First-principles data

rev-vdW-DF2//r²SCAN+rVV10 gives the reaction MoCl5 → MoCl4* + Cl* at a full inhibitor layer of HCOOH (bound by HCOOH → CHO2* + ½ H2; 7.2 per nm²), less one molecule per cell, on bare Mo(110) surface (A = 1.54 nm² per cell) (remark: not checked against measurements; from a constrained structure, not a true saddle; the inhibitors move aside, over an unknown barrier) an energy of the transition state with respect to the separated reactants of -1.24 eV and an energy barrier with respect to the adsorbed state of 0.85 eV. r²SCAN+rVV10 predicts that monoclinic HfO2, space group P21/c, with Si substituted on 6.25% of the cation sublattice (σ = 0, single SQS configuration, Hf30Si2O64) (remark: not checked against measurements) has a relative energy with respect to the ferroelectric Pca2_1 phase of -41.4 meV per formula unit. PBE0-D3(BJ) predicts that the gas-phase reaction SiCl3(OMe) → SiHCl3 + HCHO has an absolute wavenumber of the transition state's imaginary normal mode of 483 1/cm, a RTS(C-H) for bond breaking of 1.581 Å, a RTS(Si-O) for bond breaking of 2.078 Å and a forming Si-H bond length in the transition state of 1.557 Å. PBEsol gives TiAl as a non-crystalline solid (melt-and-quench method) (remark: a learned potential made the glass) a N(EF) of 0.94 states/(eV atom) and an energy above the P4/mmm crystal of 0.213 eV/atom.